Compound	Space group	System	Functional	Remark	Result
Al1 N1	-	Ca at the Al position adjacent to a N vacancy defect, net spin 1 μB at charge +1 and 0 μB at charge 0	HSE06 + one-dimensional multiphonon theory	such values missed their lab check badly, and real capture can be far faster	direct MPE hole capture cross section at room temperature (initial charge 0) 4.9e-16 cm²; direct MPE hole capture cross section at 150 K (initial charge 0) 4.7e-16 cm²; direct MPE hole capture cross section at 450 K (initial charge 0) 5.7e-16 cm²; hole capture coefficient Cp at room temperature by direct multiphonon capture, initial charge state 0 4.6e-09 cm³/s; activation energy of the hole capture cross section near 300 K for charge state 0 0.01 eV
Ge	-	substitutional Al adjacent to substitutional S, net spin 0 μB at charge +1 and 1 μB at charge 0	DD-r2SCAN + one-dimensional multiphonon theory with HSE06 coupling	depends on the cell's size; from an extrapolated curve; other routes probably dominate; such values missed their lab check badly, and real capture can be far faster	electron capture cross-section σn at room temperature via direct multiphonon emission, defect charge q = +1 before capture 2.4e-18 cm²
Ga1 N1	-	P at the N position adjacent to F at an interstitial site, net spin 0 μB at charge +1 and 1 μB at charge 0	r2SCAN + one-dimensional multiphonon theory with HSE06 coupling	one charge is never the lowest (negative U); one vibration describes it poorly; other routes probably dominate; such values missed their lab check badly, and real capture can be far faster	electron capture cross-section σn at room temperature via direct multiphonon emission, defect charge q = +1 before capture 3.3e-17 cm²
InGaZnO4	P2/m	Al on Zn's site next to a vacancy of Ga, with its cations ordered, net spin 1 μB at charge -1 and 0 μB at charge -2	HISS + one-dimensional multiphonon theory with HSE06 coupling	one charge is never the lowest (negative U); the same atoms are lower as another defect; such values missed their lab check badly, and real capture can be far faster	electron capture cross-section σn at room temperature via direct multiphonon emission, defect charge q = -1 before capture 6.5e-18 cm²
monoclinic HfO2	P21/c	La on Hf's site next to Zr on Hf's site, net spin 3 μB at charge +2 and 2 μB at charge +1	HSE06 + one-dimensional multiphonon theory	the host also self-traps holes; from an extrapolated curve; such values missed their lab check badly, and real capture can be far faster	direct MPE hole capture cross section at room temperature (initial charge +1) 3.6e-19 cm²; direct MPE hole capture cross section at 150 K (initial charge +1) 1.9e-21 cm²; direct MPE hole capture cross section at 450 K (initial charge +1) 4e-18 cm²; hole capture coefficient Cp at room temperature by direct multiphonon capture, initial charge state +1 2.4e-12 cm³/s; activation energy of the hole capture cross section near 300 K for charge state +1 0.17 eV
cubic CaF2	-	Y at the Ca position, net spin 1 μB at charge 0 and 0 μB at charge -1, in a metastable form at charge 0	HISS + one-dimensional multiphonon theory with HSE06 coupling	one charge is never the lowest (negative U); such values missed their lab check badly, and real capture can be far faster	electron capture cross-section σn at room temperature via direct multiphonon emission, defect charge q = 0 before capture 7.2e-14 cm²
4H-SiC	P63mc	Al on Si's site next to interstitial H, on the quasi-cubic site of Si, net spin 1 μB at charge -1 and 0 μB at charge -2	HSE06 + one-dimensional multiphonon theory	one charge is never the lowest (negative U); the pair isn't bound at some charges; such values missed their lab check badly, and real capture can be far faster	electron capture cross-section σn at room temperature via direct multiphonon emission, defect charge q = -1 before capture 6.9e-18 cm²; electron capture cross-section σn at 150 K via direct multiphonon emission, defect charge q = -1 before capture 1.5e-18 cm²; electron capture cross-section σn at 450 K via direct multiphonon emission, defect charge q = -1 before capture 1.7e-17 cm²; direct multiphonon rate coefficient for electron capture at room temperature into the defect with initial charge q = -1 1.4e-10 cm³/s; activation energy of the electron capture cross-section near 300 K, charge state -1 0.06 eV
monoclinic ZrO2	P21/c	Sb on Zr's site, net spin 1 μB at charge 0 and 0 μB at charge -1	r2SCAN + one-dimensional multiphonon theory with HSE06 coupling	one charge is never the lowest (negative U); such values missed their lab check badly, and real capture can be far faster	electron capture cross-section σn at room temperature via direct multiphonon emission, defect charge q = 0 before capture 5.7e-17 cm²
monoclinic Ga2O3	-	S at the O position adjacent to a Ga vacancy defect, on the Ga site with 4 O neighbours at a mean 1.84 Å and the O site with 3 Ga neighbours at a mean 1.91 Å, net spin 1 μB at charge -2 and 0 μB at charge -3	r2SCAN + one-dimensional multiphonon theory with HSE06 coupling	one charge is never the lowest (negative U); such values missed their lab check badly, and real capture can be far faster	electron capture cross-section σn at room temperature via direct multiphonon emission, defect charge q = -2 before capture 3.8e-19 cm²
rutile TiO2	P42/mnm	Ir on Ti's site, net spin 3 μB at charge +2 and 2 μB at charge +1	HISS + one-dimensional multiphonon theory with HSE06 coupling	depends on the cell's size; the host also self-traps holes; other routes probably dominate; such values missed their lab check badly, and real capture can be far faster	direct MPE hole capture cross section at room temperature (initial charge +1) 1.8e-19 cm²
α-quartz GeO2	P3121	F on O's site, net spin 1 μB at charge 0 and 0 μB at charge -1, in a metastable form at charge 0	HSE06 + one-dimensional multiphonon theory	one charge is never the lowest (negative U); it has rearranged away from the named sites; one vibration describes it poorly; such values missed their lab check badly, and real capture can be far faster	electron capture cross-section σn at room temperature via direct multiphonon emission, defect charge q = 0 before capture 3e-14 cm²; electron capture cross-section σn at 150 K via direct multiphonon emission, defect charge q = 0 before capture 9.4e-15 cm²; direct multiphonon rate coefficient for electron capture at room temperature into the defect with initial charge q = 0 5.5e-07 cm³/s; activation energy of the electron capture cross-section near 300 K, charge state 0 0.04 eV
tetragonal SrTiO3	-	Mn at the Ti position, net spin 3 μB at charge 0 and 4 μB at charge -1	HSE06 + one-dimensional multiphonon theory	the carrier changes its orbital on the way; depends on the cell's size; may include a distortion of the host itself; other routes probably dominate; such values missed their lab check badly, and real capture can be far faster	direct MPE hole capture cross section at room temperature (initial charge -1) 1.1e-17 cm²; direct MPE hole capture cross section at 150 K (initial charge -1) 9.1e-18 cm²; direct MPE hole capture cross section at 450 K (initial charge -1) 1.8e-17 cm²; hole capture coefficient Cp at room temperature by direct multiphonon capture, initial charge state -1 7.5e-11 cm³/s; activation energy of the hole capture cross section near 300 K for charge state -1 0.02 eV
alpha-Al2O3	R-3c	Ga on Al's site next to a vacancy of O, net spin 1 μB at charge -1 and 0 μB at charge -2	r2SCAN + one-dimensional multiphonon theory with HSE06 coupling	a lower electronic state was found; depends on where the coupling is taken; such values missed their lab check badly, and real capture can be far faster	electron capture cross-section σn at room temperature via direct multiphonon emission, defect charge q = -1 before capture 8.3e-19 cm²
O1 Zn1	-	Zn vacancy defect adjacent to H at an interstitial site, net spin 1 μB at charge 0 and 0 μB at charge -1	DD-r2SCAN + one-dimensional multiphonon theory with HSE06 coupling	the carrier changes its orbital on the way; from an extrapolated curve; near or past the s-wave limit, so it only shows fast capture; such values missed their lab check badly, and real capture can be far faster	direct MPE hole capture cross section at room temperature (initial charge -1) 2.8e-13 cm²
α-quartz SiO2	-	P at the Si position adjacent to an O interstitial, net spin 1 μB at charge 0 and 0 μB at charge -1, in a metastable form at charge 0	HSE06 + one-dimensional multiphonon theory	from an extrapolated curve; near or past the s-wave limit, so it only shows fast capture; depends on where the coupling is taken; such values missed their lab check badly, and real capture can be far faster	direct MPE hole capture cross section at room temperature (initial charge -1) 1.2e-14 cm²; direct MPE hole capture cross section at 150 K (initial charge -1) 1.6e-14 cm²; direct MPE hole capture cross section at 450 K (initial charge -1) 1.2e-14 cm²; hole capture coefficient Cp at room temperature by direct multiphonon capture, initial charge state -1 6.7e-08 cm³/s; activation energy of the hole capture cross section near 300 K for charge state -1 0.00 eV
zinc-blende Si0.5Ge0.5	F-43m, cubic	P at the Si position adjacent to a Si vacancy defect, an ordered alloy, net spin 1 μB at charge -2 and 0 μB at charge -3	HSE06 + one-dimensional multiphonon theory	the same atoms are lower as another defect; such values missed their lab check badly, and real capture can be far faster	electron capture cross-section σn at room temperature via direct multiphonon emission, defect charge q = -2 before capture 7.1e-19 cm²; electron capture cross-section σn at 150 K via direct multiphonon emission, defect charge q = -2 before capture 1.1e-19 cm²; electron capture cross-section σn at 450 K via direct multiphonon emission, defect charge q = -2 before capture 1.5e-18 cm²; direct multiphonon rate coefficient for electron capture at room temperature into the defect with initial charge q = -2 1.5e-11 cm³/s; activation energy of the electron capture cross-section near 300 K, charge state -2 0.05 eV